Calculated properties

1. cobalt at the coincidence-lattice interface of rhodium (111) with the (0001) face of β-phase Si3N4, 1.56 nm² of interface per solute atom, surface cell ratio 25:3, relative rotation 30°, residual Si3N4 strain 2% / 2%: r²SCAN (remark: not checked against measurements; an idealized interface, with no sites tried inside the Si3N4; the host has moments that may be an artifact) free-surface segregation energy from a substitutional site in bulk Rh (negative if bound) (solute on the Rh fracture surface) -0.29 eV
2. wurtzite GaN (P6_3mc), gallium on the nitrogen site, charge +3, spin 1/2, about Cs symmetry, nucleus: Ga with 3 N at 1.88 to 1.93 Å and 1 Ga at 2.38 Å, 2.38 Å from the atom with the most spin: r2SCAN on HSE06 geometries (remark: this charge is never the stable one) quadrupole coupling eQVzz/h of ⁶⁹Ga 51.7 MHz, net spin on the atom (in its Voronoi cell) 0.106 electrons
3. 4H-SiC (P63mc), interstitial C next to interstitial C, 4H polytype, charge 0, on the C site with 4 Si at 1.88 to 1.90 Å, atom: C with 2 C at 1.35 to 1.45 Å and 2 Si at 1.75 to 2.16 Å, part of the defect: HSE06 ΔSCF on r2SCAN geometries (remark: such values missed their lab check) core-level C 1s binding-energy shift (relative to the mean over C's sites in the perfect crystal) 0.24 eV
4. amorphous Al2O3 with 7.2 OH per nm², WF6 adsorbed on a full inhibitor layer of acetic acid (bound by AcOH + OH* → C2H3O2* + H2O; 5.4 per nm²), less one molecule per cell,, 1.11 nm² cell: transition-state theory on ωB97M-V//r2SCAN+rVV10 (remark: not checked against measurements; one patch of a glass that a learned potential made; the reference layer relaxed to a lower form; the slab has a lower form; with estimated vibrations) Arrhenius activation energy of molecular desorption (400 °C) 0.42 eV, log10 of the rate constant of molecular desorption in s⁻¹ (250 °C) 11.4, log10 of the rate constant of molecular desorption in s⁻¹ (400 °C) 12.4, log10 of the rate constant of molecular desorption in s⁻¹ (550 °C) 12.9
5. interstitial oxygen in a stack of amorphous HfO2 sandwiched between Ru(0001) electrodes, 1.5 Å from the outermost atomic plane of the electrode at interface 2, 10.5×10¹³ cm⁻²: r²SCAN (remark: one site in one model; not checked against measurements) formation energy at the electrode's Fermi level (against O2 molecules) -3.27 eV
6. the aqueous cleavage of the Ge-O bond of Ge(OH)3-OH by HF with H3O⁺, 3 further explicit waters, etchant at 1 mol/L, its parts already together, associative path: LC-ωPBE-D3(BJ)/SMD//B3LYP-D4 (remark: this method missed its lab check; the change with temperature is unreliable) log10 of the Eyring rate per bond in s⁻¹ (80 °C, 1 mol/L of preassociated etchant) 4.7
7. gas-phase reaction e + SeOF4 → SeF4 + O⁺ + 2e: CCSD(T)//ωB97X-D3(BJ) (remark: not checked against measurements) thermochemical threshold energy at 0 K 15.50 eV
8. orthorhombic Pca2₁ HfO2, (111) film, biaxial strain ε = +1%, uniform switching, tetragonal pathway: DFT-LDA (remark: not checked against measurements) switching barrier 74.9 meV per formula unit, spontaneous polarization (half the charge switched along c) 54.6 μC/cm²
9. pristine a-InGaZnO4 after adsorption of 12.0 H/nm², cell area 1.16 nm²: r2SCAN+rVV10 (remark: a rebuilt layer, which a real surface needn't reach; one patch of a glass that a learned potential made) mean Bader charge before the modification (lifted surface O bonded to 1 H of the added atoms) -1.27 e, mean Bader charge after the modification (lifted surface O bonded to 1 H of the added atoms) -1.26 e, mean length of the intact back bonds to Ga, Zn before the modification (lifted surface O bonded to 1 H of the added atoms) 1.860 Å, mean length of the intact back bonds to Ga, Zn after the modification (lifted surface O bonded to 1 H of the added atoms) 1.956 Å
10. cubic BN, substitutional carbon on the nitrogen site, 1E20 defects/cc, defect charge -1, free-carrier scattering off: r2SCAN + T-matrix and Boltzmann transport (remark: this method missed its lab check on dopants that give free carriers; the defect's scattering is probably a little low) lattice thermal conductivity at 300 K (free paths limited by boundaries to 20 nm) 66.7 W/(m K), lattice thermal conductivity at 300 K (free paths limited by boundaries to 100 nm) 212 W/(m K), lattice thermal conductivity at 300 K (free paths limited by boundaries to 1000 nm) 523 W/(m K)
11. interstitial O in amorphous In-Ga-O with an In/Ga atomic ratio of 1/1, at a site where it rests at charge 0 as a peroxide ion, with O bonded to Ga at 1.95 Å, and O bonded to Ga at 1.92 Å, Ga at 1.96 Å: HSE (remark: a learned potential made the glass; not checked against measurements, and a related check on crystals missed; a single hole may be bound too weakly; one site in one model) transition level below conduction band (0/-1) 0.86 eV, transition level below conduction band (-1/-2) 1.05 eV, transition level above valence band (0/-1) 1.91 eV, transition level above valence band (-1/-2) 1.72 eV
12. diamond cubic Si (Fd-3m), migration of the molybdenum interstitial, path: the lowest for long-range travel, charge 0: r²SCAN (remark: a change of spin could lower the barrier; this method missed its lab check) migration barrier at a hydrostatic volume change of -1.5% 2.368 eV, migration barrier at a hydrostatic volume change of +1.5% 2.095 eV, migration barrier at -2% biaxial strain in the (001) plane in the most favourable orientation 2.379 eV, migration barrier at +2% biaxial strain in the (001) plane in the most favourable orientation 1.945 eV, migration barrier at -1% strain under uniaxial stress along [110] in the most favourable orientation 2.251 eV, migration barrier at +1% strain under uniaxial stress along [110] in the most favourable orientation 2.154 eV
13. β-Si3N4(0001) termination carrying 6.0 NH2 + 6.0 NH per nm², O atom (in C2H4O; bonded to C, and to Si of the surface; accepting an H bond from N) of reacted MeCHO (turned into C2H6NO (with NH2 from the slab, on Si)), areal coverage of 0.67 per square nanometer: r2SCAN ΔSCF on r2SCAN+rVV10 geometries (remark: not checked against measurements; other products may be lower) core-level O 1s binding-energy shift (relative to O bonded to C in gaseous MeCHO) -3.10 eV, initial-state part of the O 1s shift (relative to O bonded to C in gaseous MeCHO) -1.23 eV, final-state (screening) part of the O 1s shift (relative to O bonded to C in gaseous MeCHO) -1.87 eV
14. clean Mo(110), full inhibitor layer of CF3COOH (bound by CF3COOH → C2OF3* + O* + ½ H2), inhibitor coverage 3.9 nm⁻² (molecules), 1.54 nm² cell: r2SCAN+rVV10 (remark: the first product reacted further) diameter of the widest opening once the most weakly held molecule is removed 2.9 Å, fraction of the surface covered by the molecules' van der Waals spheres 0.93, diameter of the widest opening 1.3 Å, mean height of the molecules' top atoms above the surface 3.8 Å
15. an adatom of K on free-standing monolayer 1T-ZrS2: r2SCAN+rVV10 most stable charge with Fermi level in mid gap 1 e
16. anatase TiO2 co-doped with 1 Zn substituting for Ti and 2 interstitial H per 8 formula units, lowest in energy of the arrangements tried, cell shape and volume relaxed, space group P1: r2SCAN+rVV10 (remark: not checked against measurements) share of O in the valence band edge 0.88, share of Zn in the valence band edge 0.08, share of Ti in the conduction band edge 0.98